Calculated properties

Crystal	Symmetry	Functional	Result
Mg2RhIr	#8	r2SCAN	interband ε2 (3 eV) 14; interband ε2 (5 eV) 7.0
C14 HoMg2	-	r2SCAN	width of hyperbolic range 0.00 eV; mean interband ε2 from 800 to 2500 nm 42
Sr2AgGaF8	C2/m	r2SCAN	nearest neighbours (Ga–F) 1.89 Å; nearest neighbours (Ag–F) 2.10 Å; nearest neighbours (Sr–F) 2.40 Å
C15H7N3S2	#11	r2SCAN+rVV10	volume 12.2 Å³ per atom
Sr4BiTe3	#221	r2SCAN+rVV10	volume 37.5 Å³ per atom
Pd5RhSe12	#12	r2SCAN+rVV10	states at the Fermi level per eV per atom of its element (Pd 4d) 0.055; states at the Fermi level per eV per atom of its element (Rh 4d) 0.16; states at the Fermi level per eV per atom of its element (Se 4p) 0.20
C6H15N3O7	#4	r2SCAN+rVV10	electrons per atom (filled shells, C 2p) 2.6; band centre from the valence band top (filled shells, C 2p) -4.66 eV; electrons per atom (filled shells, H 1s) 0.6; band centre from the valence band top (filled shells, H 1s) -5.59 eV; electrons per atom (filled shells, O 2p) 4.6; band centre from the valence band top (filled shells, O 2p) -2.88 eV
TiAu2Zn	#123	r2SCAN	bulk modulus 142 GPa
RbMgAuSe2	#67	r2SCAN+rVV10	field gradient Vzz (Rb) 1.30 ×10²¹ V/m²; field gradient's asymmetry (Rb) 0.25; quadrupole coupling size (Rb) 4.20 MHz; highest NQR line (Rb) 2.12 MHz; field gradient Vzz (Mg) 1.33 ×10²¹ V/m²; field gradient's asymmetry (Mg) 0.13
ScHf3C2Se2	#156	r2SCAN	shear modulus 116 GPa; Young's modulus 280 GPa; Poisson ratio 0.20; density 9.92 g/cm³; hydrostatic bulk modulus 156 GPa; universal anisotropy index 0.01
Y2Pd15Ag2	#166	r2SCAN	mean interband ε2 from 800 to 2500 nm 44
Rb3Cu5O4	P21/c	r2SCAN	electron mass (along b) 0.95 m_e; electron mass (at 23° from [101]) 2.1 m_e; electron mass (at 2° from [10−1]) 2.7 m_e
Rb2NaTiF6	Immm	HSE06	sizes of the largest moments within atomic spheres (Ti) 0.72 μB
La3Zn2Si2	#12	r2SCAN	resistivity times mean free path along worst axis 26.5 ×10⁻¹⁶ Ω m²
La6FeNi2	#14	r2SCAN	states at the Fermi level 1.02 per eV per atom
Cu4W3MoO16	#1	r2SCAN shifted to the HSE06 gap	refractive index at 589 nm (at 24° from c) 2.16; refractive index at 589 nm (at 27° from a) 2.44; refractive index at 589 nm (nearly perpendicular to the ac plane) 2.53